First-principles data

crystal & system & theory & remark & electron energy at the ionization cross section maximum [eV] \\
\hline
gaseous S(O)H & name: hydridooxosulfur & binary-encounter-Bethe (BEB) theory on G0W0 levels//ωB97X-D3(BJ) & not checked against measurements & 80 \\